Computed values

## O-vacancy defect with NH added, near the a-HfO2/a-In2O3 heterointerface, 0.6 Å into the amorphous In2O3 from interface 1
r2SCAN results
remark: one site in one model; not checked against measurements
free-radical NH binding energy (positive for binding), total charge +1 unchanged: 3.16 eV
free-radical NH binding energy (positive for binding), total charge 0 unchanged: 4.08 eV

## O-vacancy defect with NH added, near the a-Al2O3/a-InGaZnO4 heterointerface, 2.0 Å into the amorphous Al2O3 from interface 1
r2SCAN results
remark: one site in one model; not checked against measurements
free-radical NH binding energy (positive for binding), total charge +1 unchanged: 4.09 eV
free-radical NH binding energy (positive for binding), total charge 0 unchanged: 5.38 eV

## an O vacancy with added NH near the interface of amorphous SiO2 on amorphous InGaZnO4 (model 2), 1.2 Å into the amorphous InGaZnO4 from interface 1
r2SCAN results
remark: one site in one model; the defect moves or rebonds away from this site; a nearby site is lower; a lower structure may be missing; not checked against measurements
NH binding energy E_b (free-radical reference, E_F at the a-InGaZnO4 VBM, positive = bound): 2.27 eV
NH binding energy E_b (vs. free radical, positive = bound, E_F at a-InGaZnO4 midgap): 3.78 eV
E_b(NH) (free-radical reference, E_F = E_CBM of a-InGaZnO4, positive if bound): 5.29 eV

## O-vacancy defect with NH added, near the a-Al2O3/a-In3GaZn2O8 heterointerface, 0.4 Å into the amorphous Al2O3 from interface 1
HSE06 results
remark: one site in one model; a lower structure may be missing; not checked against measurements
NH binding energy E_b (free-radical reference, E_F at the a-In3GaZn2O8 VBM, positive = bound): -1.79 eV
NH binding energy E_b (vs. free radical, positive = bound, E_F at a-In3GaZn2O8 midgap): 0.48 eV
E_b(NH) (free-radical reference, E_F = E_CBM of a-In3GaZn2O8, positive if bound): 2.74 eV

## O-vacancy defect with NH added, near the a-Al2O3/a-InGaZn4O7 heterointerface, 0.2 Å into the amorphous Al2O3 from interface 1
r2SCAN results
remark: one site in one model; a nearby site is lower; a lower state of another sort isn't counted; the passivant doesn't stay bonded at the defect; not checked against measurements
free-radical NH binding energy (positive for binding), total charge +1 unchanged: 4.17 eV

## an O vacancy with added NH near the interface of amorphous Al2O3 on amorphous InGa3Zn2O8, 0.3 Å into the amorphous InGa3Zn2O8 from interface 1
HISS results
remark: one site in one model; not checked against measurements
free-radical NH binding energy (positive for binding), total charge 0 unchanged: 4.44 eV
E_b(NH) (free-radical reference, E_F = E_CBM of a-InGa3Zn2O8, positive if bound): 4.44 eV

## O-vacancy defect with NH added, near the a-HfO2/a-InGa3Zn2O8 heterointerface, 0.7 Å into the amorphous InGa3Zn2O8 from interface 1
HSE06 results
remark: one site in one model; not checked against measurements
free-radical NH binding energy (positive for binding), total charge 0 unchanged: 4.34 eV

## O-vacancy defect with NH added, near the a-HfO2/a-In3GaZn2O8 heterointerface, 0.5 Å into the amorphous In3GaZn2O8 from interface 1
HSE06 results
remark: one site in one model; not checked against measurements
free-radical NH binding energy (positive for binding), total charge 0 unchanged: 4.55 eV
E_b(NH) (free-radical reference, E_F = E_CBM of a-In3GaZn2O8, positive if bound): 4.55 eV

## O vacancy with added NH near the interface of Si4O5N2 on Si(001), 0.3 Å into the amorphous Si4O5N2 from interface 1
HISS results
remark: one site in one model; not checked against measurements
free-radical NH binding energy (positive for binding), total charge 0 unchanged: 5.78 eV
binding energy (positive if bound) relative to a free NH radical (Fermi level at the VBM of Si): 5.78 eV
binding energy (positive if bound) relative to a free NH radical (Fermi level at mid-gap of Si): 5.78 eV
binding energy (positive if bound) relative to a free NH radical (Fermi level at the CBM of Si): 5.78 eV

## O-vacancy defect with NH added, near the a-HfO2/a-InGaZn4O7 heterointerface, 0.2 Å into the amorphous HfO2 from interface 1
HSE06 results
remark: one site in one model; the defect moves or rebonds away from this site; a lower structure may be missing; includes a wider rearrangement of the stack; not checked against measurements
free-radical NH binding energy (positive for binding), total charge +2 unchanged: 0.66 eV